With HSE06, we obtain for O_i near the a-HfO$_{2}$/a-InGaZn$_{4}$O$_{7}$ interface (depth of 4.0 Å in amorphous InGaZn$_{4}$O$_{7}$ from interface 2, 1 O neighbor(s) in charge state +2, 4 Zn neighbor(s) in charge state -2) (remark: one site in one model; the glass itself may hold the carrier; this method missed its lab check) a 0/-2 trap level above the valence band edge of amorphous InGaZn$_{4}$O$_{7}$ of 1.80 eV, an energy from the 0/-2 transition level up to the amorphous InGaZn$_{4}$O$_{7}$ CBM of 0.67 eV, a 0/-2 trap level above the valence band edge of amorphous HfO$_{2}$ of 1.83 eV and an energy from the 0/-2 transition level up to the amorphous HfO$_{2}$ CBM of 3.72 eV.